Simulation summary

Na2CuAlAs2 in Ibam | r²SCAN | unsigned quadrupole coupling constant (QCC) of Cu 2.60 MHz | max. NQR freq. (Cu) 1.32 MHz | aluminum electric field gradient (V_zz) -0.30 ×10²¹ V/m² | (V_xx − V_yy)/V_zz at the Al site 0.38 | unsigned quadrupole coupling constant (QCC) of Al 1.05 MHz | max. NQR freq. (Al) 0.307 MHz
K2OsO2Cl4 in I4/mmm | r²SCAN | unsigned quadrupole coupling constant (QCC) of O 5.75 MHz | max. NQR freq. (O) 1.73 MHz | chlorine electric field gradient (V_zz) 19.8 ×10²¹ V/m² | (V_xx − V_yy)/V_zz at the Cl site 0.02 | unsigned quadrupole coupling constant (QCC) of Cl 39.2 MHz | max. NQR freq. (Cl) 19.6 MHz
Pb2HgO2IBr in Cm | r2SCAN+rVV10 | unsigned quadrupole coupling constant (QCC) of Br 31.2 MHz | max. NQR freq. (Br) 15.7 MHz
ordered Sr1.5Ca0.5Sb in Immm | r2SCAN+rVV10 | unsigned quadrupole coupling constant (QCC) of Sb 46.4 MHz | max. NQR freq. (Sb) 13.3 MHz
Na2Cu(CO3)(SO4) in P21/m | r2SCAN+U | unsigned quadrupole coupling constant (QCC) of S 3.85 MHz | max. NQR freq. (S) 2.14 MHz
Ti3Co2Ga in P4/mmm | r²SCAN | unsigned quadrupole coupling constant (QCC) of Ga 13.5 MHz | max. NQR freq. (Ga) 6.76 MHz
Sr2Ag4Sb3As in P-4m2 | r2SCAN+rVV10 | unsigned quadrupole coupling constant (QCC) of As 129 MHz | max. NQR freq. (As) 64.7 MHz
BaNi2P2 in I4/mmm | r²SCAN | unsigned quadrupole coupling constant (QCC) of Ni 4.56 MHz | max. NQR freq. (Ni) 2.28 MHz | phosphorus electric field gradient (V_zz) 0.93 ×10²¹ V/m² | (V_xx − V_yy)/V_zz at the P site 0.00
Ca3Ni6PtB2 in R-3m | r²SCAN | unsigned quadrupole coupling constant (QCC) of B 0.405 MHz | max. NQR freq. (B) 0.202 MHz
Sc3CoRu2Sn3 in P-62m | r²SCAN | unsigned quadrupole coupling constant (QCC) of Co 124 MHz | max. NQR freq. (Co) 26.6 MHz | ruthenium electric field gradient (V_zz) 7.25 ×10²¹ V/m² | (V_xx − V_yy)/V_zz at the Ru site 0.00 | unsigned quadrupole coupling constant (QCC) of Ru 80.6 MHz | max. NQR freq. (Ru) 24.2 MHz
NbMoPt6 in Pmm2 | r²SCAN | unsigned quadrupole coupling constant (QCC) of Mo 1.05 MHz | max. NQR freq. (Mo) 0.291 MHz
NiTa2O6 in Pbcn | r2SCAN+U | unsigned quadrupole coupling constant (QCC) of Ta 1224 MHz | max. NQR freq. (Ta) 256 MHz